First-principles data

orthorhombic Ru2AgCu3 (Amm2) (6 GPa) was studied in DFT (PBEsol) (remark: without LO-TO splitting), where its top zone-centre optical mode equals 255 cm-1.

tetragonal V4Au (I4/m) was studied in PET-OMAD-S (machine-learned potential) (remark: without LO-TO splitting), where its top zone-centre optical mode equals 276 cm-1.